First-principles data

PbV₂BaO₆ (space group P4/mmm) by r2SCAN-L -> magnetic moment 0.2 μB/atom